DFT results

r2SCAN+rVV10 gives CuAlSe2 (Pmc21) a bulk modulus B of 74 GPa. In the lab, CuAlSe2 (chalcopyrite, I-42d) shows a bulk modulus of 84 GPa.

DFT-r2SCAN gives Li5W3O11(OH) (P-1) a magnetization M of 0.00 μ_B/atom.

r2SCAN, against HSE06's band edges gives an interstitial silver atom (Ag_i) in double perovskite lanthanum magnesium titanate a donor ionization energy of 0.56 eV and an ionisation energy of the defect's deepest level with respect to the closer band edge of 1.58 eV.

DFT-HSE06 predicts that Bi4Ge3O12 (BGO) (No. 220) has a theoretical smallest direct gap of 5.04 eV, a theoretical electronic band gap Eg with SOC included of 4.55 eV, a density ρ of 6.94 g/cm^3 and an energy above the convex hull of competing phases of -35 meV/atom. Experiment gives Bi4Ge3O12 (I-43d) a band gap of 4.1 eV (eulytite, 298 K, approximate), a band gap of 4.1 eV (eulytite, 298 K, approximate value) and a density of 7.13 g/cm³ (298 K).

r2SCAN+rVV10 gives Si5Se (No. 63) a theoretical energy band gap of 0.16 eV.

DFT-r2SCAN gives Re2B (No. 140) an atomic volume of 11.5 A^3/atom.

DFT (LDA) predicts that Mo2RuB2 (No. 127) has an E_form of -0.34 eV/atom.

r2SCAN+rVV10 gives the (100) surface of CsHfReN4 (Pna21) a γ_surf of 0.50 J/m2.

DFT-r2SCAN gives Li3GdNb20O32 (No. 1) an atomic volume of 13.2 A^3/atom.

DFT-r2SCAN gives a (0001)-oriented Rh3Pt8Ge surface (No. 164) a γ_surf of 1.47 J/m2.

DFT-r2SCAN predicts that AgBi11Ta4O28 (No. 1) has an E_form of -1.83 eV/atom.

DFT-r2SCAN gives a (010)-oriented Cs30CdGe32 surface (No. 3) a γ_surf of 0.20 J/m2.

r2SCAN+D4 gives a (120)-oriented AlTe3 surface (No. 72) (remark: perhaps lowered by a distortion) a γ_surf of 0.15 J/m2.

r2SCAN+rVV10 predicts that Ca2O(O2) (P2/c) has a bulk modulus B of 106 GPa.

r2SCAN+rVV10 gives a (0001)-oriented CsY3S4 surface (No. 166) an E_vac − EF of 2.01 eV.

r2SCAN+rVV10 predicts that Ag3VTe4 (No. 215) has a density ρ of 5.83 g/cm^3, an energy above the convex hull of competing phases of 105 meV/atom and an atomisation energy per atom of 3.20 eV/atom.